When C12H10Cl2ZnN2O4 (P-1) (+1.5% uniaxial deformation along [100]) is calculated with r2SCAN+D3(BJ) (remark: doubtful), the hole effective mass (harmonic mean over directions) is 1.681 m0.

We ran DFT-PBEsol on HgZn4S5 (I-4) and found that its hole effective mass (harmonic mean over directions) is 0.310 m0.

We ran r2SCAN+rVV10 on InGaS3 (Cmc21) and found that its hole effective mass (harmonic mean over directions) is 0.796 m0.

When Cs4TaSb3N8 (P-4) is calculated with DFT (r2SCAN), the hole effective mass (harmonic mean over directions) is 1.197 m0.

When KVCl6 (F-43m) (-2% uniaxial strain along [111]) is calculated with DFT-PBEsol (remark: doubtful), the hole effective mass (harmonic mean over directions) is 1.485 m0.

When Ga3Al2P4As (R3m) (+1% isotropic strain within the (0001) plane) is calculated with MS1, the hole effective mass (harmonic mean over directions) is 0.257 m0, the strain-induced change in total energy is 2.526 meV/atom and the mean biaxial stress (tension positive) is 1.904 GPa.

We ran DFT (LDA) on carbon dioxide (P42/mnm) (pressure: 3 GPa) (remark: doubtful) and found that its hole effective mass (harmonic mean over directions) is 2.093 m0.

When CH3N3O2Se (P-1) is calculated with DFT (LDA) (remark: doubtful), the hole effective mass (harmonic mean over directions) is 3.853 m0.